DFT-r2SCAN predicts that a (100) slab of tetragonal SiHfO4 (space group P4/nbm) (thickness t = 10.1 Å) has an electron affinity (EA) of 3.37 eV.